Compound, System, Theory, Remark, Result
"slab model of the tetragonal Hf0.5Zr0.5O2 (001) surface (P42/nmc, free-standing, 6 cation layers)", "Miller indices referred to a 3.6 × 3.6 × 5.2 Å cell, alternating Hf and Zr planes, 1 HCl adsorbed per 26 Å² cell on each surface", r2SCAN+rVV10, "not checked against measurements; the film left that phase as it relaxed, and what it became depends on the search", mean bond length of Cl bound to 1 cation (at the surface) 2.45 Å; mean Bader charge of Cl bound to 1 cation (at the surface) -0.68 e; mean bond length of O bound to 2 cations (at the surface) 1.97 Å; mean Bader charge of O bound to 2 cations (at the surface) -1.25 e; mean bond length of O bound to 3 cations (at the surface) 2.05 Å; mean Bader charge of O bound to 3 cations (at the surface) -1.29 e
a free-standing (010) film of 6 cation layers cut from polar orthorhombic (Pca21) HfO2, "polar axis c, with 2 HCl taken up on each face per 26 Å² cell", r2SCAN+rVV10, not checked against measurements, mean bond length of Cl bound to 1 cation (at the surface) 2.39 Å; mean Bader charge of Cl bound to 1 cation (at the surface) -0.64 e; mean bond length of O bound to 4 cations (at the surface) 2.17 Å; mean Bader charge of O bound to 4 cations (at the surface) -1.33 e; mean bond length of OH bound to 2 cations (at the surface) 2.15 Å; mean Bader charge of OH bound to 2 cations (at the surface) -0.67 e
"slab model of the tetragonal ZrO2 (100) surface (P42/nmc, free-standing, 8 cation layers)", "Miller indices referred to a 3.6 × 3.6 × 5.2 Å cell, 3 HCl adsorbed per 37 Å² surface cell on each side", r2SCAN+rVV10, not checked against measurements, mean bond length of Cl bound to 1 cation (at the surface) 2.48 Å; mean Bader charge of Cl bound to 1 cation (at the surface) -0.66 e; mean bond length of Cl bound to 3 cations (at the surface) 2.79 Å; mean Bader charge of Cl bound to 3 cations (at the surface) -0.71 e; mean bond length of O bound to 3 cations (at the surface) 2.10 Å; mean Bader charge of O bound to 3 cations (at the surface) -1.31 e